First-principles data

AM05 predicts that KRb₃Pt₂H₄ (potassium rubidium platinum hydride) (space group P4̄m2) has a V/N of 26.5 A^3/atom.
hybrid DFT (HSE06) gives InGa₃P₂Sb₂ (space group C2) a V/N of 25.6 A^3/atom.
EAM (force field) gives intermetallic Pt₂CuAg₅ (space group I4/mmm) a V/N of 15.4 A^3/atom.
DFT (r2SCAN) predicts that LaLu₃Se₄F₄ (space group Imm2) has a V/N of 22.1 A^3/atom.
DFT (PBEsol) predicts that CuAgB₂Se₄ (space group P1̄) has a V/N of 18.9 A^3/atom.
CHGNet 0.3.0 (machine-learned potential) predicts that Pb₂SnSTe₂ (space group P3m1) has a V/N of 31.7 A^3/atom.
DFT (r2SCAN) gives CaMgS₂ (calcium magnesium sulfide) (space group Cmcm) a V/N of 22.3 A^3/atom.
r2SCAN+SOC gives intermetallic ScZn₃ (space group Fm3̄m) a V/N of 15.6 A^3/atom.
DFT (r2SCAN) predicts that V2MoMn (space group P4/mmm) has a V/N of 13.0 A^3/atom.
SOGGA gives Na₂ScO₆I (space group R3̄) a V/N of 11.7 A^3/atom.
EAM (force field) gives intermetallic TiNiCuAl (space group F4̄3m) (pressurized to 12 GPa) a V/N of 12.9 A^3/atom.
mBEEF gives CdAl₄Sb₄Te (space group R3m) a V/N of 30.4 A^3/atom.
hybrid DFT (HSE06) predicts that KGaTe₂ (potassium gallium telluride) (space group I4̄2d) has a V/N of 36.9 A^3/atom.
DFT (r2SCAN) gives Ta₅Ge (tantalum germanide) (space group P2/m) a V/N of 17.5 A^3/atom.
DFT (r2SCAN) gives Sr2SeTe (space group P4/mmm) a V/N of 34.4 A^3/atom.
rigid-ion Morse (force field) predicts that NiAs-type BaO (space group P63/mmc) has a V/N of 20.9 A^3/atom.